Relaxed structures from a DFT study of Mg on Sc's site next to interstitial H in Sc2O3 (Ia-3)

They can include metastable forms and reference structures, such as a clean host or a free molecule. Learned potentials proposed many of the starting structures, and made any amorphous part.

A periodic cell (HMgO96Sc63), relaxed in HSE06:
161
Lattice="0 9.8249 9.8249 -9.8249 -9.8249 0 0 -9.8249 9.8249" pbc="T T T"
O -1.522 -1.171 1.091
O -3.991 -3.283 1.24
O -6.082 -5.989 1.53
Sc -7.379 -7.371 2.452
Sc -4.583 -4.975 2.519
Sc -2.393 -2.442 2.521
Sc -0.351 0.016 2.452
O -8.662 -8.754 3.398
O -6.072 -3.847 3.403
O -3.735 -1.081 3.401
O -5.983 -8.306 3.745
O -3.841 -6.448 3.758
O -8.308 -6.078 3.846
O -1.057 -1.51 3.762
O -1.518 1.166 3.847
O -3.393 -3.759 3.852
Sc -4.911 -2.457 4.574
Sc -0.001 2.459 4.563
Sc -7.369 -9.472 4.914
Sc -2.451 -5.271 4.929
Sc -7.375 -4.559 4.918
Sc -2.455 -0.343 4.929
Sc -9.814 -12.285 5.28
Sc -4.917 -7.381 5.279
O -8.316 -10.989 5.974
O -3.391 -8.66 5.981
O -6.43 -6.076 5.985
O -1.52 -3.747 5.987
O -3.397 1.167 5.986
O -8.757 -8.307 6.081
O -1.066 -6.431 6.08
O -5.982 -3.395 6.084
O -3.843 -1.512 6.084
O -1.07 3.396 6.082
O -8.663 -13.675 6.416
O -6.079 -8.748 6.422
O -3.748 -5.984 6.434
O -8.659 -3.843 6.432
O -1.168 -1.068 6.437
Sc -7.359 -12.29 7.368
Sc -9.465 -9.829 7.373
Sc -4.554 -9.835 7.372
Sc -7.367 -7.374 7.37
Sc -2.456 -7.374 7.375
Sc -5.268 -4.915 7.373
Sc -0.35 -4.915 7.372
Sc -7.372 -2.454 7.371
Sc -2.455 -2.456 7.376
Sc -4.563 0.004 7.375
Sc -2.462 2.459 7.363
Sc -0.352 4.918 7.359
O -8.661 -15.81 8.307
O -6.095 -10.878 8.267
O -1.165 -8.756 8.309
O -8.666 -5.987 8.307
O -3.749 -3.841 8.308
O -6.081 -1.069 8.308
O -1.163 1.076 8.307
O -6.468 -13.593 8.712
O -8.755 -11.346 8.658
O -3.368 -10.968 8.717
O -3.846 -8.298 8.661
O -5.987 -6.429 8.662
O -1.068 -3.396 8.66
O -8.763 -1.518 8.66
O -3.841 1.522 8.663
O -1.069 6.427 8.654
O -8.299 -8.669 8.763
O -1.517 -6.077 8.757
O -6.433 -3.747 8.762
O -3.398 -1.162 8.761
O -1.529 3.758 8.762
Mg -4.949 -12.251 9.272
Sc -9.817 -7.375 9.467
Sc -0.001 -7.37 9.474
Sc -4.915 -2.456 9.473
Sc -7.362 -15.074 9.81
Sc -7.331 -10.204 9.804
Sc -2.472 -9.491 9.814
Sc -7.374 -5.268 9.824
Sc -2.455 -4.559 9.825
Sc -7.373 -0.352 9.823
Sc -2.454 0.358 9.823
Sc -2.464 5.26 9.767
Sc -9.816 -12.281 10.176
Sc -4.911 -7.373 10.179
Sc -4.919 2.464 10.179
Sc -0.012 7.373 10.173
O -8.309 -13.572 10.9
O -6.421 -8.683 10.893
O -3.398 -6.077 10.893
O -8.336 -3.748 10.889
O -1.506 -1.161 10.889
O -6.428 1.166 10.889
O -3.412 3.805 10.909
O -8.759 -16.253 10.991
O -5.905 -11.403 11.002
O -1.067 -8.31 10.992
O -8.759 -6.432 10.988
O -3.843 -3.394 10.988
O -5.987 -1.517 10.989
O -1.069 1.523 10.988
H -4.72 -12.454 11.28
O -8.634 -10.896 11.338
O -3.745 -8.755 11.346
O -6.083 -5.989 11.34
O -1.166 -3.843 11.341
O -8.665 -1.066 11.338
O -3.745 1.09 11.339
O -1.222 5.977 11.332
Sc -9.471 -14.738 12.28
Sc -7.368 -12.283 12.277
Sc -5.256 -9.829 12.278
Sc -7.368 -7.378 12.277
Sc -2.456 -7.368 12.278
Sc -9.483 -4.917 12.276
Sc -4.561 -4.913 12.277
Sc -7.377 -2.455 12.277
Sc -2.454 -2.455 12.276
Sc -5.267 0.004 12.279
Sc -0.344 -0.002 12.275
Sc -2.444 2.459 12.277
O -8.657 -8.759 13.22
O -1.166 -5.982 13.223
O -6.086 -3.843 13.206
O -3.746 -1.065 13.207
O -1.168 3.846 13.223
O -8.751 -13.221 13.574
O -5.981 -8.309 13.57
O -3.846 -6.428 13.569
O -8.769 -3.398 13.564
O -1.065 -1.515 13.564
O -6.421 -10.994 13.671
O -8.313 -6.079 13.656
O -3.398 -3.746 13.661
O -6.434 -1.163 13.66
O -1.514 1.168 13.658
Sc -9.822 -7.371 14.384
Sc -4.915 -2.456 14.373
Sc -7.364 -9.474 14.738
Sc -2.459 -5.262 14.736
Sc -7.37 -4.562 14.731
Sc -2.457 -0.352 14.732
Sc -4.917 -7.362 15.09
Sc -0.004 -2.453 15.088
O -8.305 -10.991 15.808
O -6.435 -6.079 15.804
O -1.512 -3.747 15.798
O -8.755 -8.309 15.9
O -5.98 -3.397 15.884
O -3.845 -1.519 15.885
O -1.164 -1.066 16.243
O -6.077 -8.755 16.254
O -3.748 -5.983 16.251
Sc -9.476 -9.824 17.19
Sc -7.37 -7.367 17.194
Sc -5.273 -4.899 17.202
Sc -2.474 -2.445 17.196
O -3.743 -3.85 18.139
O -5.981 -6.437 18.487
O -8.309 -8.661 18.579

A periodic cell (HMgO96Sc63, charge -2), relaxed in HSE06:
161
Lattice="0 9.8249 9.8249 -9.8249 -9.8249 0 0 -9.8249 9.8249" pbc="T T T"
O -1.513 -1.17 1.071
O -3.844 -3.383 1.178
O -6.081 -5.972 1.52
Sc -2.43 -2.453 2.432
Sc -0.348 -0.022 2.429
Sc -7.374 -7.368 2.459
Sc -4.55 -4.905 2.453
O -8.656 -8.759 3.387
O -6.071 -3.837 3.391
O -3.746 -1.07 3.397
O -5.98 -8.3 3.743
O -3.84 -6.431 3.747
O -8.308 -6.081 3.84
O -3.391 -3.748 3.849
O -1.066 -1.519 3.751
O -1.519 1.161 3.84
Sc -4.919 -2.461 4.57
Sc -0.01 2.46 4.57
Sc -7.366 -9.473 4.91
Sc -2.455 -5.268 4.912
Sc -7.364 -4.558 4.905
Sc -2.46 -0.351 4.906
Sc -4.907 -7.376 5.267
Sc -0.002 -2.457 5.275
O -8.313 -10.996 5.98
O -3.384 -8.65 5.983
O -6.416 -6.089 5.97
O -1.52 -3.747 5.984
O -3.4 1.164 5.982
O -8.755 -8.332 6.068
O -1.063 -6.429 6.079
O -5.99 -3.407 6.092
O -3.846 -1.517 6.08
O -1.072 3.383 6.08
O -8.656 -3.861 6.342
O -8.666 -13.673 6.44
O -6.067 -8.775 6.411
O -3.739 -5.979 6.427
O -1.17 -1.067 6.43
Sc -7.372 -12.287 7.373
Sc -4.54 -9.853 7.368
Sc -9.47 -9.831 7.366
Sc -7.357 -7.396 7.363
Sc -2.46 -7.374 7.377
Sc -5.253 -4.912 7.365
Sc -0.357 -4.915 7.371
Sc -2.456 -2.455 7.37
Sc -4.574 -0.003 7.372
Sc -2.44 2.485 7.359
Sc -7.47 -2.549 7.464
Sc -0.31 5.039 7.476
O -8.678 -6.116 8.234
O -8.664 -15.8 8.306
O -6.095 -10.897 8.298
O -1.171 -8.744 8.312
O -3.719 -3.843 8.3
O -6.089 -1.079 8.323
O -1.17 1.068 8.302
O -6.004 -6.419 8.649
O -8.767 -11.355 8.659
O -3.848 -8.285 8.657
O -1.066 -3.392 8.66
O -8.774 -1.42 8.665
O -3.391 -1.159 8.75
O -3.848 1.519 8.66
O -1.214 6.499 8.67
O -6.464 -13.572 8.755
O -3.439 -10.967 8.773
O -8.306 -8.699 8.751
O -1.517 -6.072 8.759
H -8.753 -3.84 8.755
O -6.334 -3.75 8.778
O -1.51 3.766 8.77
Sc -4.893 -12.275 9.449
Sc -0.001 2.446 9.449
Sc -0.004 -7.373 9.473
Sc -4.905 -2.445 9.477
Sc -7.484 -5.19 9.73
Sc -7.373 -15.09 9.823
Sc -7.367 -10.192 9.822
Sc -2.466 -9.498 9.817
Sc -2.457 -4.557 9.827
Sc -7.372 -0.335 9.826
Sc -2.459 0.361 9.82
Sc -2.485 5.303 9.787
Sc -9.759 -2.572 10.081
Sc -4.934 -7.347 10.171
Sc -0.003 -2.457 10.182
Sc -4.911 2.466 10.18
O -8.311 -13.572 10.889
O -6.437 -8.66 10.887
O -3.397 -6.074 10.892
O -1.522 -1.166 10.884
O -6.424 1.176 10.898
O -3.405 3.749 10.898
O -8.758 -16.252 10.99
O -5.984 -11.34 10.99
O -1.067 -8.307 10.992
O -8.778 -6.413 10.964
O -8.239 -3.76 11.031
O -3.84 -3.396 10.99
O -5.969 -1.504 11.003
O -1.074 1.512 10.987
O -8.664 -10.897 11.34
O -3.755 -8.75 11.342
O -6.086 -5.978 11.339
O -1.165 -3.845 11.339
O -8.646 -1.082 11.337
O -3.745 1.073 11.341
O -1.144 5.967 11.334
Sc -9.472 -14.735 12.286
Sc -7.369 -12.282 12.279
Sc -5.266 -9.823 12.276
Sc -2.46 -7.369 12.283
Sc -7.365 -7.35 12.256
Sc -9.461 -4.904 12.296
Sc -4.573 -4.917 12.283
Sc -2.462 -2.458 12.286
Sc -7.364 -2.442 12.31
Sc -5.258 0 12.286
Sc -0.361 -0.001 12.282
Sc -2.452 2.462 12.275
O -8.662 -8.759 13.215
O -1.163 -5.98 13.221
O -6.071 -3.843 13.245
O -3.743 -1.072 13.207
O -1.166 3.841 13.228
O -8.756 -13.215 13.545
O -5.988 -8.309 13.568
O -3.845 -6.429 13.571
O -8.755 -3.389 13.612
O -1.07 -1.52 13.553
O -6.429 -10.993 13.668
O -8.307 -6.08 13.664
O -3.389 -3.744 13.668
O -6.41 -1.154 13.689
O -1.518 1.166 13.663
Sc -4.889 -2.45 14.407
Sc 0.001 2.449 14.378
Sc -7.375 -9.487 14.746
Sc -7.363 -4.558 14.745
Sc -2.423 -5.24 14.778
Sc -2.451 -0.369 14.767
Sc -4.909 -7.363 15.086
Sc -0.031 -2.456 15.095
O -8.302 -11.005 15.826
O -6.433 -6.083 15.801
O -1.491 -3.747 15.811
O -8.752 -8.302 15.894
O -5.991 -3.395 15.91
O -3.858 -1.496 15.892
O -1.156 -1.038 16.221
O -6.081 -8.757 16.254
O -3.75 -5.982 16.255
Sc -9.493 -9.829 17.172
Sc -7.372 -7.367 17.193
Sc -5.264 -4.899 17.206
Mg -2.487 -2.443 17.184
O -3.811 -3.859 18.152
O -5.987 -6.43 18.488
O -8.301 -8.626 18.587

A periodic cell (HMgO96Sc63), relaxed in DD-r2SCAN (23.5% exact exchange):
161
Lattice="0 9.7988 9.7988 -9.7988 -9.7988 0 0 -9.7988 9.7988" pbc="T T T"
O -1.518 -1.169 1.088
O -3.976 -3.278 1.231
O -6.066 -5.972 1.527
Sc -7.358 -7.352 2.447
Sc -0.347 0.015 2.447
Sc -4.572 -4.962 2.513
Sc -2.386 -2.437 2.514
O -8.638 -8.732 3.39
O -6.055 -3.837 3.393
O -3.724 -1.08 3.391
O -5.966 -8.284 3.736
O -3.83 -6.432 3.749
O -8.285 -6.062 3.838
O -3.383 -3.75 3.841
O -1.052 -1.506 3.753
O -1.514 1.164 3.839
Sc -4.897 -2.451 4.564
Sc 0 2.452 4.555
Sc -7.349 -9.449 4.902
Sc -2.443 -5.256 4.917
Sc -7.354 -4.549 4.906
Sc -2.447 -0.34 4.917
Sc -9.787 -12.252 5.265
Sc -4.903 -7.362 5.264
O -8.292 -10.96 5.959
O -3.381 -8.637 5.965
O -6.413 -6.06 5.969
O -1.516 -3.737 5.97
O -3.387 1.165 5.97
O -8.734 -8.285 6.067
O -1.062 -6.415 6.065
O -5.965 -3.386 6.069
O -3.833 -1.509 6.069
O -1.066 3.387 6.068
O -8.639 -13.64 6.401
O -6.062 -8.727 6.408
O -3.737 -5.968 6.419
O -8.635 -3.834 6.416
O -1.164 -1.064 6.421
Sc -2.455 2.453 7.346
Sc -0.349 4.905 7.342
Sc -7.338 -12.257 7.35
Sc -9.441 -9.803 7.355
Sc -4.544 -9.81 7.354
Sc -7.347 -7.355 7.352
Sc -2.449 -7.355 7.356
Sc -5.251 -4.902 7.355
Sc -0.346 -4.902 7.353
Sc -7.352 -2.448 7.353
Sc -2.448 -2.449 7.357
Sc -4.552 0.004 7.356
O -6.078 -10.851 8.246
O -8.637 -15.767 8.286
O -1.162 -8.735 8.288
O -8.642 -5.97 8.286
O -3.738 -3.832 8.287
O -6.064 -1.066 8.286
O -1.16 1.072 8.286
O -8.732 -11.317 8.635
O -3.836 -8.277 8.639
O -5.969 -6.413 8.64
O -1.064 -3.387 8.638
O -8.74 -1.515 8.637
O -3.831 1.518 8.64
O -1.066 6.411 8.632
O -6.447 -13.554 8.695
O -3.363 -10.942 8.7
O -8.276 -8.646 8.742
O -1.512 -6.062 8.736
O -6.416 -3.737 8.74
O -3.388 -1.159 8.739
O -1.525 3.748 8.742
Mg -4.936 -12.218 9.252
Sc -9.791 -7.355 9.445
Sc 0 -7.351 9.452
Sc -4.901 -2.45 9.451
Sc -2.461 5.247 9.745
Sc -7.341 -15.032 9.786
Sc -7.31 -10.176 9.779
Sc -2.465 -9.468 9.79
Sc -7.354 -5.252 9.8
Sc -2.448 -4.55 9.8
Sc -7.352 -0.35 9.798
Sc -2.447 0.354 9.798
Sc -9.79 -12.249 10.147
Sc -0.012 7.353 10.144
Sc -4.897 -7.353 10.15
Sc -4.905 2.457 10.15
O -8.287 -13.536 10.871
O -6.404 -8.66 10.865
O -3.388 -6.062 10.864
O -8.312 -3.738 10.86
O -1.502 -1.159 10.86
O -6.411 1.163 10.861
O -3.402 3.793 10.881
O -8.736 -16.211 10.964
O -5.887 -11.375 10.97
O -1.063 -8.288 10.964
O -8.735 -6.416 10.961
O -3.833 -3.385 10.96
O -5.97 -1.513 10.961
O -1.064 1.519 10.96
H -4.699 -12.426 11.249
O -8.61 -10.866 11.309
O -3.734 -8.733 11.318
O -6.066 -5.972 11.311
O -1.162 -3.834 11.312
O -8.641 -1.063 11.309
O -3.734 1.085 11.311
O -1.218 5.96 11.304
Sc -9.448 -14.699 12.248
Sc -7.347 -12.251 12.244
Sc -5.24 -9.803 12.245
Sc -7.348 -7.359 12.245
Sc -2.449 -7.348 12.247
Sc -9.459 -4.905 12.244
Sc -4.551 -4.9 12.246
Sc -7.357 -2.448 12.246
Sc -2.447 -2.449 12.245
Sc -5.25 0.004 12.247
Sc -0.34 -0.003 12.244
Sc -2.437 2.452 12.246
O -8.633 -8.737 13.186
O -1.163 -5.965 13.189
O -6.069 -3.834 13.172
O -3.735 -1.062 13.173
O -1.165 3.836 13.189
O -8.728 -13.185 13.538
O -5.963 -8.288 13.534
O -3.836 -6.412 13.534
O -8.746 -3.389 13.528
O -1.061 -1.511 13.528
O -6.403 -10.965 13.635
O -8.289 -6.064 13.622
O -3.388 -3.736 13.627
O -6.416 -1.161 13.626
O -1.51 1.165 13.623
Sc -9.795 -7.352 14.349
Sc -4.902 -2.449 14.338
Sc -7.344 -9.452 14.699
Sc -2.452 -5.246 14.699
Sc -7.349 -4.553 14.693
Sc -2.45 -0.35 14.694
Sc -4.903 -7.342 15.049
Sc -0.003 -2.447 15.048
O -8.282 -10.963 15.765
O -6.417 -6.063 15.762
O -1.509 -3.737 15.758
O -5.963 -3.388 15.843
O -3.835 -1.515 15.844
O -8.732 -8.287 15.859
O -6.061 -8.733 16.212
O -3.737 -5.966 16.21
O -1.161 -1.063 16.202
Sc -9.452 -9.798 17.146
Sc -7.35 -7.348 17.15
Sc -5.256 -4.885 17.158
Sc -2.468 -2.439 17.152
O -3.735 -3.838 18.091
O -5.964 -6.42 18.439
O -8.286 -8.638 18.531

A periodic cell (HMgO96Sc63, charge -2), relaxed in DD-r2SCAN (23.5% exact exchange):
161
Lattice="0 9.7988 9.7988 -9.7988 -9.7988 0 0 -9.7988 9.7988" pbc="T T T"
O -1.506 -1.168 1.067
O -3.835 -3.373 1.175
O -6.065 -5.955 1.517
Sc -4.539 -4.892 2.447
Sc -2.423 -2.447 2.427
Sc -0.344 -0.022 2.424
Sc -7.353 -7.349 2.452
O -8.633 -8.736 3.378
O -6.055 -3.827 3.382
O -3.735 -1.067 3.388
O -5.963 -8.277 3.733
O -3.83 -6.413 3.737
O -1.062 -1.515 3.742
O -8.285 -6.065 3.831
O -3.381 -3.737 3.839
O -1.514 1.159 3.831
Sc -4.905 -2.454 4.56
Sc -0.009 2.455 4.562
Sc -7.346 -9.45 4.897
Sc -2.448 -5.252 4.899
Sc -7.345 -4.548 4.893
Sc -2.452 -0.348 4.894
Sc -4.893 -7.357 5.251
Sc -0.002 -2.45 5.259
O -8.29 -10.967 5.964
O -3.374 -8.627 5.967
O -6.399 -6.073 5.954
O -1.516 -3.737 5.969
O -3.389 1.162 5.967
O -8.731 -8.31 6.052
O -1.059 -6.412 6.064
O -5.974 -3.395 6.077
O -3.835 -1.513 6.065
O -1.066 3.377 6.068
O -8.633 -3.852 6.327
O -8.642 -13.637 6.424
O -6.049 -8.753 6.395
O -3.728 -5.963 6.411
O -1.167 -1.064 6.414
Sc -9.446 -9.805 7.347
Sc -4.528 -9.827 7.349
Sc -7.336 -7.378 7.343
Sc -5.237 -4.899 7.347
Sc -2.433 2.479 7.342
Sc -7.351 -12.254 7.353
Sc -2.453 -7.355 7.358
Sc -0.354 -4.901 7.352
Sc -7.448 -2.54 7.443
Sc -2.449 -2.448 7.351
Sc -4.563 -0.003 7.353
Sc -0.309 5.025 7.456
O -8.656 -6.101 8.21
O -8.64 -15.758 8.284
O -6.078 -10.866 8.276
O -1.167 -8.721 8.29
O -3.708 -3.834 8.278
O -6.073 -1.076 8.299
O -1.167 1.064 8.279
O -8.743 -11.325 8.636
O -3.837 -8.264 8.634
O -5.987 -6.403 8.626
O -1.062 -3.383 8.637
O -8.75 -1.417 8.643
O -3.838 1.516 8.637
O -1.215 6.487 8.646
O -6.446 -13.535 8.733
O -3.426 -10.94 8.749
O -8.283 -8.676 8.729
O -1.512 -6.056 8.737
H -8.735 -3.835 8.739
O -3.381 -1.156 8.728
O -1.507 3.756 8.749
O -6.318 -3.74 8.756
Sc -4.879 -12.242 9.425
Sc 0 2.439 9.426
Sc -0.003 -7.353 9.451
Sc -4.891 -2.439 9.455
Sc -7.463 -5.176 9.706
Sc -7.353 -15.048 9.797
Sc -7.346 -10.163 9.797
Sc -2.457 -9.476 9.79
Sc -2.45 -4.547 9.802
Sc -7.352 -0.333 9.801
Sc -2.452 0.358 9.794
Sc -2.478 5.289 9.76
Sc -4.92 -7.328 10.142
Sc -9.735 -2.563 10.054
Sc -0.002 -2.451 10.153
Sc -4.897 2.459 10.151
O -8.288 -13.536 10.861
O -6.419 -8.636 10.858
O -8.755 -6.397 10.936
O -3.388 -6.058 10.863
O -1.518 -1.163 10.855
O -6.407 1.174 10.868
O -3.395 3.74 10.868
O -8.735 -16.209 10.962
O -5.967 -11.31 10.961
O -1.063 -8.284 10.964
O -8.215 -3.75 11.005
O -3.829 -3.386 10.962
O -5.952 -1.5 10.975
O -1.07 1.508 10.958
O -8.64 -10.867 11.311
O -3.743 -8.728 11.312
O -6.071 -5.96 11.307
O -1.162 -3.836 11.31
O -8.622 -1.078 11.308
O -3.734 1.07 11.312
O -1.141 5.95 11.304
Sc -7.349 -12.249 12.247
Sc -5.249 -9.797 12.244
Sc -7.346 -7.33 12.224
Sc -2.444 2.456 12.243
Sc -9.449 -14.695 12.255
Sc -2.452 -7.349 12.251
Sc -9.437 -4.89 12.264
Sc -4.563 -4.903 12.251
Sc -2.454 -2.452 12.254
Sc -7.343 -2.435 12.279
Sc -5.241 0.001 12.255
Sc -0.357 -0.001 12.25
O -8.638 -8.736 13.18
O -1.16 -5.963 13.187
O -6.054 -3.833 13.211
O -3.732 -1.069 13.173
O -1.163 3.831 13.194
O -8.733 -13.179 13.51
O -5.971 -8.286 13.532
O -3.835 -6.412 13.535
O -1.066 -1.516 13.518
O -6.411 -10.964 13.632
O -8.284 -6.065 13.63
O -3.379 -3.735 13.631
O -8.731 -3.38 13.577
O -1.514 1.163 13.628
O -6.392 -1.152 13.655
Sc 0.001 2.442 14.343
Sc -4.875 -2.444 14.372
Sc -7.354 -9.464 14.707
Sc -2.418 -5.223 14.739
Sc -7.344 -4.548 14.706
Sc -2.444 -0.368 14.729
Sc -4.896 -7.344 15.044
Sc -0.03 -2.45 15.055
O -8.278 -10.976 15.785
O -6.416 -6.067 15.759
O -1.491 -3.735 15.771
O -8.729 -8.28 15.853
O -5.974 -3.386 15.868
O -3.845 -1.495 15.852
O -6.064 -8.734 16.212
O -3.74 -5.966 16.213
O -1.154 -1.037 16.182
Sc -9.469 -9.803 17.129
Sc -7.352 -7.347 17.147
Mg -2.48 -2.436 17.139
Sc -5.247 -4.886 17.159
O -3.799 -3.847 18.101
O -5.97 -6.413 18.439
O -8.278 -8.603 18.539

A periodic cell (HMgO96Sc63), relaxed in r2SCAN:
161
Lattice="0 9.8338 9.8338 -9.8338 -9.8338 0 0 -9.8338 9.8338" pbc="T T T"
O -1.523 -1.175 1.09
O -3.993 -3.288 1.235
O -6.09 -5.991 1.533
Sc -7.385 -7.378 2.456
Sc -4.586 -4.98 2.521
Sc -2.393 -2.446 2.524
Sc -0.35 0.016 2.455
O -8.667 -8.765 3.401
O -6.079 -3.852 3.405
O -3.736 -1.081 3.402
O -5.985 -8.313 3.747
O -3.846 -6.456 3.76
O -1.054 -1.512 3.765
O -8.314 -6.086 3.854
O -3.395 -3.761 3.858
O -1.52 1.169 3.854
Sc -4.914 -2.46 4.579
Sc 0 2.461 4.569
Sc -7.375 -9.482 4.92
Sc -2.452 -5.276 4.935
Sc -7.38 -4.563 4.923
Sc -2.456 -0.344 4.934
Sc -9.822 -12.296 5.285
Sc -4.921 -7.388 5.285
O -8.321 -11.001 5.978
O -3.392 -8.667 5.985
O -6.436 -6.083 5.988
O -1.522 -3.749 5.99
O -3.398 1.17 5.989
O -8.767 -8.314 6.09
O -1.064 -6.439 6.088
O -5.984 -3.397 6.092
O -3.849 -1.515 6.092
O -1.067 3.398 6.091
O -8.668 -13.691 6.425
O -6.086 -8.76 6.431
O -3.749 -5.987 6.442
O -8.664 -3.85 6.439
O -1.17 -1.066 6.445
Sc -7.364 -12.301 7.378
Sc -9.474 -9.838 7.38
Sc -4.558 -9.845 7.381
Sc -7.373 -7.381 7.378
Sc -2.457 -7.381 7.383
Sc -5.271 -4.919 7.381
Sc -0.349 -4.92 7.379
Sc -7.378 -2.457 7.379
Sc -2.457 -2.458 7.383
Sc -4.567 0.003 7.382
Sc -2.464 2.461 7.371
Sc -0.352 4.923 7.367
O -8.666 -15.821 8.315
O -6.099 -10.889 8.277
O -1.168 -8.768 8.317
O -8.671 -5.989 8.315
O -3.749 -3.848 8.316
O -6.088 -1.067 8.315
O -1.165 1.074 8.314
O -6.47 -13.602 8.729
O -8.765 -11.357 8.665
O -3.373 -10.982 8.733
O -3.851 -8.306 8.668
O -5.989 -6.436 8.669
O -1.065 -3.398 8.667
O -8.773 -1.521 8.666
O -3.847 1.524 8.669
O -1.067 6.435 8.66
O -8.305 -8.675 8.775
O -1.518 -6.085 8.769
O -6.44 -3.749 8.773
O -3.399 -1.165 8.773
O -1.531 3.76 8.775
Mg -4.95 -12.265 9.29
Sc -9.826 -7.382 9.477
Sc 0 -7.377 9.484
Sc -4.918 -2.459 9.483
Sc -7.367 -15.087 9.821
Sc -7.337 -10.212 9.814
Sc -2.474 -9.5 9.824
Sc -7.38 -5.272 9.835
Sc -2.456 -4.564 9.835
Sc -7.379 -0.353 9.833
Sc -2.456 0.357 9.833
Sc -2.469 5.265 9.778
Sc -9.825 -12.292 10.185
Sc -4.915 -7.38 10.188
Sc -4.923 2.466 10.188
Sc -0.012 7.379 10.182
O -8.315 -13.582 10.908
O -6.428 -8.689 10.902
O -3.399 -6.085 10.901
O -8.341 -3.75 10.897
O -1.508 -1.164 10.897
O -6.435 1.169 10.898
O -3.414 3.804 10.917
O -8.77 -16.269 11.005
O -5.907 -11.414 11.012
O -1.064 -8.317 11.005
O -8.769 -6.44 11.001
O -3.849 -3.396 11.001
O -5.989 -1.519 11.002
O -1.066 1.525 11.001
H -4.723 -12.466 11.299
O -1.224 5.978 11.344
O -8.64 -10.902 11.35
O -3.746 -8.766 11.358
O -6.089 -5.991 11.352
O -1.168 -3.849 11.353
O -8.67 -1.065 11.35
O -3.745 1.086 11.352
Sc -9.48 -14.752 12.292
Sc -7.375 -12.294 12.289
Sc -5.26 -9.838 12.29
Sc -7.374 -7.385 12.289
Sc -2.457 -7.375 12.29
Sc -9.492 -4.922 12.288
Sc -4.565 -4.918 12.29
Sc -7.383 -2.457 12.29
Sc -2.456 -2.458 12.288
Sc -5.271 0.004 12.291
Sc -0.343 -0.003 12.287
Sc -2.446 2.46 12.289
O -8.662 -8.771 13.232
O -1.168 -5.984 13.235
O -6.092 -3.85 13.218
O -3.747 -1.063 13.219
O -1.171 3.852 13.236
O -8.761 -13.232 13.585
O -5.983 -8.316 13.581
O -3.852 -6.435 13.58
O -8.779 -3.401 13.575
O -1.062 -1.517 13.575
O -6.427 -11.006 13.686
O -8.318 -6.087 13.673
O -3.399 -3.748 13.677
O -6.44 -1.167 13.677
O -1.516 1.171 13.674
Sc -9.83 -7.378 14.398
Sc -4.919 -2.458 14.388
Sc -7.376 -4.567 14.745
Sc -2.459 -0.352 14.747
Sc -7.37 -9.484 14.752
Sc -2.461 -5.267 14.751
Sc -4.921 -7.369 15.104
Sc -0.003 -2.456 15.103
O -8.311 -11.004 15.82
O -6.441 -6.087 15.816
O -1.514 -3.749 15.811
O -8.765 -8.316 15.918
O -5.982 -3.4 15.902
O -3.85 -1.521 15.903
O -6.084 -8.766 16.271
O -3.749 -5.986 16.268
O -1.167 -1.064 16.26
Sc -9.484 -9.833 17.207
Sc -7.376 -7.374 17.211
Sc -5.276 -4.903 17.219
Sc -2.476 -2.448 17.213
O -3.746 -3.854 18.154
O -5.983 -6.445 18.503
O -8.315 -8.667 18.6
